{"compound": "hydrolytic cleavage of the Si-O bond in aqueous Si(CH3)(OH)2-OSi(OH)3 (a cluster representing a low-k OSG dielectric)", "system": "associative mechanism, in pure water, 3 extra water molecules treated explicitly", "method": "PBE0-D3(BJ)/SMD//B3LYP-D4", "remark": "this method missed its lab check", "G_rel of the reactant complex (RC) at 25 °C, with the infinitely separated reactants set to zero [kJ mol⁻¹]": -2.3, "Gibbs free energy change for forming the intermediate adduct from the separated reactants at 25 °C [kJ mol⁻¹]": 96.3, "ΔG of the product complex vs. separated reactants (25 °C) [kJ mol⁻¹]": 15.6}
{"compound": "the gas-phase ion-pair formation e⁻ + Co(NH2)(chd) → Co(NH2)⁻ + chd⁺ + e⁻", "system": "chd: 1,3-cyclohexadiene", "method": "PBE0-D3(BJ)//ωB97X-D3(BJ)", "remark": "not checked against measurements; a ground state's spin is unsure", "0 K thermochemical threshold energy [eV]": 8.79}
{"compound": "NaCl-type YS", "system": "single-crystalline, specularity parameter p = 0, average over crystal orientations", "method": "RPBE + a Boltzmann size-effect model", "remark": "not checked against measurements; its bulk resistivity comes from a calculation that missed its lab check", "resistivity of a 5 nm wide square wire at 295 K [uOhm cm]": 49.6, "resistivity of a 10 nm wide square wire at 295 K [uOhm cm]": 39.2, "resistivity of a 20 nm wide square wire at 295 K [uOhm cm]": 34.4, "resistivity of a 50 nm wide square wire at 295 K [uOhm cm]": 31.8}
{"compound": "Si", "system": "As at a substitutional site neighboring As at a substitutional site, charge 0, atom: As with 3 Si at 2.35 Å, part of the defect", "method": "r2SCAN ΔSCF", "remark": "such values missed their lab check; one k-point can split like atoms by about 0.3 eV", "As 3d XPS chemical shift vs. As on the Si site (q = +1) [eV]": -1.45, "initial-state As 3d binding-energy shift with respect to the As_Si defect with charge +1 [eV]": -1.25, "core-hole screening contribution to the As 3d binding-energy shift with respect to substitutional As_Si with charge +1 [eV]": -0.20}
{"compound": "amorphous InGaZnO4 of low density (4.75 g/cm³)", "system": "O atom (bonded to 2 In and 2 Zn; 2.95 Å from the defect) at an O vacancy holding one H (charge -1; as H on metal; the missing O was bonded to 2 In, 1 Ga and 1 Zn; nearest metals Ga at 1.7 Å, Zn at 2.6 Å, In at 2.6 Å, In at 3.0 Å and Zn at 3.4 Å)", "method": "HSE06 on r2SCAN geometries", "remark": "such values missed their lab check; a learned potential made the glass; it may ionize in a larger cell; metals trap two of the electrons, and in HSE06 such forms are almost never as stable as charge +1; includes a lasting rearrangement of the glass", "nuclear quadrupole coupling constant C_Q of ¹⁷O [MHz]": 2.62}
{"compound": "elementary step Cu(acac)2* + H* → Cu(acac)* + acacH* over Cu(111)", "system": "Hacac: acetylacetone (enol), acac: acetylacetonate", "method": "harmonic transition-state theory on optB88-vdW//rev-vdW-DF2", "remark": "the same calculation in rev-vdW-DF2 missed its lab check on barriers; the saddle is only one stage's, and another may be higher; DFT didn't follow the whole path", "log10 of the forward reaction rate per site in s⁻¹ at unit coverages and 200 °C": 5.5, "log10 of the forward reaction rate per site in s⁻¹ at unit coverages and 300 °C": 6.7, "log10 of the forward reaction rate per site in s⁻¹ at unit coverages and 400 °C": 7.6, "log10 kb (s⁻¹ per site, unit coverages) at 300 °C": 6.0}
{"compound": "bare Mo(110)", "system": "surface Mo atom (bonded to H and 10 Mo, and to 2 C of the adsorbate; 0.1 Å above the adsorbate-free surface's top heavy atom) beside intact adsorbed butanal, coverage 0.89 per nm²", "method": "PBEsol ΔSCF on r2SCAN+rVV10 geometries", "remark": "its lab check passed, but had no case like this", "Mo 3d5/2 core-level binding energy relative to EF (calibrated against one experimental peak) [eV]": 227.82, "Mo 3d5/2 core-level shift with respect to the substrate line [eV]": -0.08}
{"compound": "hydroxylated hexagonal La2O3(0001) with 10.0 × 10¹⁴ OH per cm²", "system": "band of the bend of OH bonded to two La (the higher in wavenumber of 2 such; one mode per cell), lateral cell size 1.2 nm²", "method": "r2SCAN+rVV10", "remark": "not checked against measurements; one of several forms of this termination", "out-of-plane IR intensity per cell [km/mol]": 1.4}
{"compound": "monoclinic Al7ScN8", "space_group": "No. 8", "system": "Ta interstitial, ordered alloy", "method": "DD-RSH-CAM", "nearest-neighbour Ta–N distance, charge state -2 [Å]": 2.13}
{"compound": "gas-phase electron-impact dissociative ionization e + GeFBr → GeF⁺ + Br + 2e", "method": "PBE0-D3(BJ)//ωB97X-D3(BJ)", "remark": "not checked against measurements", "0 K thermochemical threshold energy [eV]": 11.20}
{"compound": "a-Al2O3 (7.2 OH/nm²)", "system": "reaction O-H* + MoO2Cl2 → O-MoO2Cl* + HCl at a full inhibitor layer of butyltrihydroxysilane (bound by Si(nBu)(OH)3 + OH* → SiC4H11O3* + H2O; 3.6 per nm²), less one molecule per cell,, lateral cell area: 1.11 nm²", "method": "r2SCAN+rVV10", "remark": "not checked against measurements; one patch of a glass that a learned potential made; the separated products may be too high; the slab has a lower form", "overall energy change of reaction from isolated reactants to isolated products [eV]": -0.44}
{"compound": "(0001) face of ruthenium with 25% of its hcp hollows filled by oxygen in a 2×2 superstructure", "system": "C atom (bonded to N and 2 C; 2.8 Å above the adsorbate-free surface's top heavy atom) of intact adsorbed benzotriazole, θ = 0.99 nm⁻²", "method": "PBEsol ΔSCF on r2SCAN+rVV10 geometries", "remark": "not checked against measurements", "core-level C 1s binding-energy shift (relative to C bonded to N and 2 C in gaseous benzotriazole, 1.36, 1.39 and 1.41 Å from its heavy neighbours, after adding the adsorbate-free surface's work function) [eV]": -0.78}
{"compound": "gaseous GaCl2I", "system": "name: dichloroiodogallium", "method": "ωB97X-D3(BJ)", "harmonic normal-mode frequency no. 1 of 6 counted from the lowest [cm⁻¹]": 90, "harmonic normal-mode frequency no. 2 of 6 counted from the lowest [cm⁻¹]": 118, "harmonic normal-mode frequency no. 3 of 6 counted from the lowest [cm⁻¹]": 127, "harmonic normal-mode frequency no. 4 of 6 counted from the lowest [cm⁻¹]": 262, "harmonic normal-mode frequency no. 5 of 6 counted from the lowest [cm⁻¹]": 435, "harmonic normal-mode frequency no. 6 of 6 counted from the lowest [cm⁻¹]": 472}
{"compound": "hexagonal NbSi2", "space_group": "No. 180", "system": "Si-rich by 0.2 at.%", "method": "RPBE + transition-state theory with r2SCAN vibrations", "remark": "the same calculation in r2SCAN missed its lab check on diffusion in compounds; a lower path may exist", "Ea of the formula-unit net-transport diffusivity (not tracer) at 300 °C, ⊥ c [eV]": 4.13, "lg(D⊥c/(cm²/s)) for net, non-tracer transport of complete formula units, T = 100 °C": -58.9, "lg(D⊥c/(cm²/s)) for net, non-tracer transport of complete formula units, T = 300 °C": -39.2, "lg(D⊥c/(cm²/s)) for net, non-tracer transport of complete formula units, T = 400 °C": -33.9}
{"compound": "amorphous In-Ga-Zn-O (In:Ga:Zn = 1:3:2)", "system": "O atom (bonded to 1 In and 2 Ga; 3.33 Å from the defect) at an O vacancy (charge 0; the missing O was bonded to 2 In, 1 Ga and 1 Zn; nearest metals In at 1.4 Å, Ga at 1.6 Å, In at 2.5 Å, Zn at 2.6 Å and Ga at 3.7 Å)", "method": "DFT-r2SCAN", "remark": "such values missed their lab check; a learned potential made the glass", "nuclear quadrupole coupling constant C_Q of ¹⁷O [MHz]": 4.42, "EFG asymmetry parameter η": 0.36}
{"compound": "gaseous MoSF2", "system": "name: difluorosulfidomolybdenum", "method": "ωB97M-V without VV10//ωB97X-D3(BJ)", "remark": "not checked against measurements", "mean electronic polarisability at zero frequency [Å^3]": 8.71}
{"compound": "K–Nb pair (neutral atoms, isolated)", "system": "b = 0 trajectory on the lowest electronic state found, as a function of relative translational energy", "method": "scalar-relativistic r2SCAN", "remark": "not checked against measurements", "minimum approach distance at an energy of 1 eV [Å]": 2.159, "minimum approach distance at an energy of 3 eV [Å]": 1.944, "minimum approach distance at an energy of 10 eV [Å]": 1.643, "minimum approach distance at an energy of 30 eV [Å]": 1.365, "minimum approach distance at an energy of 100 eV [Å]": 1.061, "minimum approach distance at an energy of 300 eV [Å]": 0.812}
{"compound": "gaseous SbH2(OiPr)", "system": "name: dihydrido(isopropoxo)antimony", "method": "binary-encounter-Bethe (BEB) theory on Hartree-Fock orbitals with an ωB97M-V threshold", "remark": "not checked against measurements", "total electron impact ionisation cross-section at 70 eV [Å²]": 14.3, "total electron impact ionisation cross-section at 100 eV [Å²]": 13.8, "total electron impact ionisation cross-section at 200 eV [Å²]": 10.9, "total electron impact ionisation cross-section at 500 eV [Å²]": 6.32, "total electron impact ionisation cross-section at 1000 eV [Å²]": 3.82}
{"compound": "a-In2O3", "system": "O atom (neighbours In at 2.01 Å (which has 6 O), In at 2.08 Å (5 O), In at 2.10 Å (5 O); 2.43 Å from the defect) at interstitial H (charge -1; as H on metal; nearest metals In at 1.8 Å, In at 1.9 Å, In at 3.2 Å, In at 3.3 Å and In at 3.4 Å)", "method": "HSE06 on r2SCAN geometries", "remark": "such values missed their lab check; a learned potential made the glass; usually not the lowest form at this charge; includes a lasting rearrangement of the glass", "nuclear quadrupole coupling constant C_Q of ¹⁷O [MHz]": 4.50, "EFG asymmetry parameter η": 0.19}
{"compound": "NH2- and NH-containing a-Si3N4 in a rearranged atomic configuration", "system": "one impact of a neutral 25 eV Ar atom, θ = 0° from the surface normal, impact parameter b = 1.12 Å (N, depth 4.2 Å) and 0.41 Å (Si, depth 5.2 Å), T_slab = 0 K, depth = 0 at the topmost host atom, negative above", "method": "r2SCAN molecular dynamics", "remark": "the total energy wasn't well conserved; one trajectory, not a mean; a learned potential made the glass", "Ek(projectile) at t = 1.2 fs [eV]": 25.01, "Ek(projectile) at t = 7.1 fs [eV]": 24.96, "Ek(projectile) at t = 13 fs [eV]": 24.76, "Ek(projectile) at t = 19 fs [eV]": 24.44, "Ek(projectile) at t = 25 fs [eV]": 24.07, "Ek(projectile) at t = 31.1 fs [eV]": 22.76}
{"compound": "gas-phase ion-pair formation e⁻ + HfCpMe2 → HfCpMe⁺ + CH3⁻ + e⁻", "method": "PBE0-D3(BJ)//ωB97X-D3(BJ)", "remark": "not checked against measurements", "0 K thermochemical threshold energy [eV]": 9.10}
{"compound": "monoclinic Al3YN4", "space_group": "No. 8", "system": "substitutional Ru on the Al site, atomically ordered alloy, substitution at the 2a Wyckoff site, 4 neighbouring N atoms, average site–N distance 1.95 Å, atoms exchanged with the pure elements", "method": "DFT-HSE06", "remark": "a hybrid suits this metal reservoir poorly; not checked against measurements", "formation energy at the VBM for charge state -1 [eV]": 7.48, "formation energy at the VBM for charge state -2 [eV]": 10.88}
{"compound": "gas-phase electron-impact dissociative ionization e + TaO(NH2)2 → Ta(NH2)2⁺ + O + 2e", "method": "PBE0-D3(BJ)//ωB97X-D3(BJ)", "remark": "not checked against measurements; a ground state's spin is unsure", "0 K thermochemical threshold energy [eV]": 14.43}
{"compound": "NH3 adsorbed on bare GaSb(110)", "system": "coverage 0.63 per nm², intact", "method": "RPBE-D3//r2SCAN+rVV10", "remark": "the same calculation in r2SCAN+rVV10 missed its lab check", "adsorption energy, defined as E(adsorbate/surface) − E(surface) − E(free adsorbate) [eV]": -0.95}
{"compound": "wurtzite-phase AlN (0001) layer between two grounded Ti-terminated TiB2 (0001) contacts", "system": "8-cation-layer film, TiB2 electrodes (AlB2 structure) strained to the film's lattice, monodomain, sharp interfaces", "method": "r2SCAN+rVV10", "remark": "this method missed its lab check; includes any change in the interface's bonding", "change in electron Schottky barrier height on polarization reversal (P away from minus toward the electrode) [eV]": -1.95, "thick-film-scaled ΔΦB for electrons (P away from electrode − P toward electrode) [eV]": -1.82, "effective screening length [Å]": -0.060}
{"compound": "the coincidence interface of Al3Sc(111) with Si-terminated 3C-SiC(111)", "system": "matched at 4:13 surface cells, rotated by 13.9°, SiC strained by 4.1% and 4.1%", "method": "RPBE", "remark": "not checked against measurements; an idealized interface; the partner is strained, as a thick film wouldn't be", "W_sep for cleavage within the Al3Sc, interfacial Al3Sc layer left on the interface [J m-2]": 1.88}
{"compound": "hydroxylated monoclinic ZrO2(-111), with 4.5 bridging OH per nm²", "system": "N atom (in C12H33HfN4; bonded to 2 C and Hf; one of 2 alike) of reacted Hf(NEtMe)4 (turned into C12H33HfN4 (with H from the slab, on O and Zr)), coverage 0.75 per nm²", "method": "PBEsol ΔSCF on r2SCAN+rVV10 geometries", "remark": "not checked against measurements; other products may be lower", "N 1s core-electron binding energy (CEBE) relative to that of N with 2 C and one Hf as bonded neighbors in the free TEMAH molecule [eV]": -0.48}
{"compound": "2H-WSe2", "space_group": "No. 194", "system": "K interstitial, atoms exchanged with reservoirs of the pure elements", "method": "DFT-HSE06", "remark": "a lower state may be missing; not checked against measurements", "formation energy ΔEf with the Fermi level at the center of the bandgap [eV]": 1.52, "thermodynamically stable charge state at EF = E_VBM + Eg/2 [e]": 1, "formation energy at the VBM for charge state +1 [eV]": 0.76}
{"compound": "In-doped wurtzite Al0.83Sc0.17N with In on 8.33% of cation sites", "system": "zero stress, one Al36Sc8In4N48 special quasirandom structure (SQS), single-domain", "method": "DFT-HSE06", "remark": "not checked against measurements", "e33 piezoelectric coefficient [C m⁻²]": 1.84, "e31 piezoelectric coefficient [C m⁻²]": -0.65, "e15 piezoelectric coefficient [C m⁻²]": -0.31, "effective thin-film piezoelectric coefficient e31,f [C m⁻²]": -1.45}
{"compound": "aqueous conversion of [Si(C2H4NO2)2(OH)4]²⁻ (octahedral, singlet, ligand bound by 2 amine N) to [SiO(C2H4NO2)2(OH)2]²⁻ (trigonal bipyramidal, singlet, ligand bound by 2 amine N)", "system": "balanced by liquid water; ligand, in any protonation state: glycinate", "method": "ωB97M-V/SMD//B3LYP-D4 with no outer waters", "remark": "not checked against measurements", "standard Gibbs energy change (ΔG°, 25 °C) [kJ mol⁻¹]": 7.7}
{"compound": "OH-terminated a-Ta2O5 with 0.8 HF/nm² adsorbed (rearranged structure)", "system": "lateral cell area of 1.27 nm²", "method": "r2SCAN+rVV10", "remark": "one patch of a glass that a learned potential made", "mean Bader charge before modification of surface Ta bonded to 1 F of the added atoms [e]": 2.96, "mean Bader charge of surface Ta bonded to 1 added F, after modification [e]": 3.09, "mean interatomic distance, prior to modification, along the Ta–O back bonds that stay intact, for surface Ta binding 1 added F [Å]": 1.958, "mean bond distance from surface Ta carrying 1 added F to its back-bonded O neighbors, intact bonds, after modification [Å]": 2.021}
{"compound": "one Ru atom on a free-standing 1H-MoTe2 sheet with an isolated Mo vacancy", "system": "in its adsorbed configuration", "method": "r2SCAN+rVV10", "remark": "this method missed its lab check", "magnitude of z relative to the sheet midplane [Å]": 0.00}